| Crystal | Symmetry | Theory | Result |
|---|---|---|---|
| trigonal Rb3Eu(PO4)2 | #164 | r²SCAN shifted to the HSE06 gap | long-wavelength limit of the optical refractive index n_∞ 1.66; electronic part of the relative permittivity (ε_el) 2.75; index of refraction at 589 nm 1.72; double refraction at long wavelengths 0.003; birefringence at 589 nm 0.008; ν_d 7.3 |
| Y3O4Cl | Cmcm | r²SCAN shifted to the HSE06 gap | long-wavelength limit of the optical refractive index n_∞ 1.86; electronic part of the relative permittivity (ε_el) 3.47; index of refraction at 589 nm 1.89; double refraction at long wavelengths 0.013; birefringence at 589 nm 0.015; ν_d 45 |
| rhombohedral rubidium thallium strontium bromide Rb3Tl3SrBr8 | #166 | r²SCAN+rVV10 shifted to the HSE06 gap | long-wavelength limit of the optical refractive index n_∞ 1.79; electronic part of the relative permittivity (ε_el) 3.21; index of refraction at 589 nm 1.84; double refraction at long wavelengths 0.017; birefringence at 589 nm 0.020; ν_d 24 |
| tetragonal intermetallic Hf2Ni2AlBi | #122 | r²SCAN shifted to the HSE06 gap with spin–orbit coupling | long-wavelength limit of the optical refractive index n_∞ 4.59; electronic part of the relative permittivity (ε_el) 21.0; index of refraction at 589 nm 4.53; double refraction at long wavelengths 0.036; birefringence at 589 nm 0.267; absorption threshold for vertical transitions at α = 1 μm⁻¹ 0.84 eV |
| orthorhombic lithium strontium chromium nitride Li2SrCrN3 | #61 | r²SCAN shifted to the HSE06 gap | long-wavelength limit of the optical refractive index n_∞ 2.41; electronic part of the relative permittivity (ε_el) 5.79; index of refraction at 589 nm 2.60; double refraction at long wavelengths 0.109; birefringence at 589 nm 0.074; absorption threshold for vertical transitions at α = 1 μm⁻¹ 2.44 eV |
| tetragonal LaPrO2Te | #107 | r²SCAN shifted to the HSE06 gap | long-wavelength limit of the optical refractive index n_∞ 2.46; electronic part of the relative permittivity (ε_el) 6.06; index of refraction at 589 nm 2.63; double refraction at long wavelengths 0.162; birefringence at 589 nm 0.236; ν_d 10 |
| monoclinic strontium cerium technetium nitride SrCeTcN4 | #11 | r²SCAN shifted to the HSE06 gap | long-wavelength limit of the optical refractive index n_∞ 2.52; electronic part of the relative permittivity (ε_el) 6.37; index of refraction at 589 nm 2.83; double refraction at long wavelengths 0.214; birefringence at 589 nm 0.695; absorption threshold for vertical transitions at α = 1 μm⁻¹ 1.90 eV |
| monoclinic C4H13Cl2N5O2 | #15 | r²SCAN+rVV10 shifted to the HSE06 gap | long-wavelength limit of the optical refractive index n_∞ 1.69; electronic part of the relative permittivity (ε_el) 2.87; index of refraction at 589 nm 1.73; double refraction at long wavelengths 0.308; birefringence at 589 nm 0.353; ν_d 27 |
| tetragonal cesium silver palladium bromide Cs2AgPdBr5 | #123 | r²SCAN+rVV10 shifted to the HSE06 gap | long-wavelength limit of the optical refractive index n_∞ 2.13; electronic part of the relative permittivity (ε_el) 4.56; index of refraction at 589 nm 2.49; double refraction at long wavelengths 0.362; birefringence at 589 nm 0.704; absorption threshold for vertical transitions at α = 1 μm⁻¹ 2.24 eV |
| orthorhombic bismuth neptunium molybdenum oxide Bi2NpMoO8 | #65 | r²SCAN shifted to the HSE06 gap | long-wavelength limit of the optical refractive index n_∞ 2.62; electronic part of the relative permittivity (ε_el) 6.85; index of refraction at 589 nm 2.84; double refraction at long wavelengths 0.108; birefringence at 589 nm 0.062; absorption threshold for vertical transitions at α = 1 μm⁻¹ 1.54 eV |
| orthorhombic KMoSbO6 | #46 | r²SCAN shifted to the HSE06 gap | long-wavelength limit of the optical refractive index n_∞ 1.95; electronic part of the relative permittivity (ε_el) 3.79; index of refraction at 589 nm 2.01; double refraction at long wavelengths 0.032; birefringence at 589 nm 0.048; ν_d 19 |
| rhombohedral indium selenide In7Se10 | #155 | r²SCAN+rVV10 shifted to the HSE06 gap | long-wavelength limit of the optical refractive index n_∞ 2.58; electronic part of the relative permittivity (ε_el) 6.64; index of refraction at 589 nm 2.87; double refraction at long wavelengths 0.022; birefringence at 589 nm 0.073; absorption threshold for vertical transitions at α = 1 μm⁻¹ 2.20 eV |
| Fe10OF19 | P1 | r²SCAN+U shifted to the HSE06 gap | long-wavelength limit of the optical refractive index n_∞ 1.61; electronic part of the relative permittivity (ε_el) 2.59; index of refraction at 589 nm 1.64; double refraction at long wavelengths 0.074; birefringence at 589 nm 0.118; absorption threshold for vertical transitions at α = 1 μm⁻¹ 2.96 eV |
| trigonal rubidium lithium mercury fluoride RbLiHgF6 | #149 | r²SCAN shifted to the HSE06 gap | long-wavelength limit of the optical refractive index n_∞ 1.71; electronic part of the relative permittivity (ε_el) 2.93; index of refraction at 589 nm 1.83; double refraction at long wavelengths 0.077; birefringence at 589 nm 0.109; absorption threshold for vertical transitions at α = 1 μm⁻¹ 3.17 eV |
| Cs2TlTiCl6 | P-1 | r²SCAN+U+rVV10 shifted to the HSE06 gap | long-wavelength limit of the optical refractive index n_∞ 1.80; electronic part of the relative permittivity (ε_el) 3.25; index of refraction at 589 nm 1.85; double refraction at long wavelengths 0.015; birefringence at 589 nm 0.015; absorption threshold for vertical transitions at α = 1 μm⁻¹ 2.92 eV |
| C12H16Cl4N2O6Pd | P-1 | r²SCAN+rVV10 shifted to the HSE06 gap | long-wavelength limit of the optical refractive index n_∞ 1.79; electronic part of the relative permittivity (ε_el) 3.19; index of refraction at 589 nm 1.84; double refraction at long wavelengths 0.313; birefringence at 589 nm 0.344; ν_d 16 |